DFT results

r2SCAN meta-GGA predicts that TaPt$_5$Zn$_4$ in #123 has a NN Pt–Zn separation of 2.65 angstrom and a NN Ta–Pt separation of 2.80 angstrom.
r2SCAN meta-GGA gives Li$_2$PbPuS$_4$ in #10 a modulus of the Pu atomic spin moment with SO coupling of 3.88 μB.
r2SCAN+rVV10 shifted to the HSE06 gap predicts that Rb$_2$ScPuS$_4$ in #10 has a theoretical E$_{onset}$ − E$_g$ of 0.06 eV, a direct absorption onset at α = 10 μm⁻¹ of 3.14 eV, an α$_{dir}$(589 nm) of 0.00 per μm and an ideal PCE at 0.5 μm absorber thickness (direct transitions only) of 15.4 %.
HSE06 hybrid DFT predicts that Cs$_6$ZnS$_4$ in #186 has a theoretical bandgap energy of 2.64 eV.